Calculated properties

formula & symmetry & system & theory & work function φ [eV] \\
\hline
Ba$_{2}$SrCa & #216 & (1 1 0) surface, 13.3 Å film & r²SCAN+SOC & 2.54 \\
PtAg & #129 & (1 1 0) surface, 3.9 Å film & r2SCAN meta-GGA & 5.10 \\